First-principles data

Q: What does optB88-vdW//rev-vdW-DF2 give for the reaction MoOCl* → MoO* + Cl* on Mo(321) (remark: this method puts whole depositions too far uphill)?
A: The reaction energy for separately adsorbed reactants and products is -0.42 eV.

Task: estimate the rev-vdW-DF2//r2SCAN+rVV10 result for the reaction O-H* + O-Zr(NEtMe)3* → (O)2Zr(NEtMe)2* + HNEtMe (later ligand exchange; following O-H* + Zr(NEtMe)4 → O-Zr(NEtMe)3* + HNEtMe; the grafted Zr is bonded to one O of the surface) on amorphous SiO2 with 4.1 OH per nm² (1.45 nm² cell) (remark: not checked against measurements; one patch of a glass that a learned potential made).
Answer: reaction energy including product desorption, at the best site found -0.14 eV

Q: What does rev-vdW-DF2//r2SCAN+rVV10 give for the reaction SiH4(g) + Cl* → SiH3* + HCl(g) (exchange with a surface group; the two bonds swap partners) at a surface Si atom on Si(001)-(2×1)-Cl surface (slab model with a 2.36 nm² lateral cell) (remark: not checked against measurements; other bonds change too)?
A: The net reaction energy including product desorption, from separated reactants to separated products is 0.56 eV and the reaction energy to the adsorbed product state, referenced to the separated reactants, before desorption is 0.71 eV.

Q: What does optB88-vdW//rev-vdW-DF2 give for the reaction Ru(acac)(CO)2* → Ru(acac)(CO)* + CO* on Ru(10-11) (acac: acetylacetonate) (remark: this method puts whole depositions too far uphill)?
A: The reaction energy for separately adsorbed reactants and products is -0.27 eV.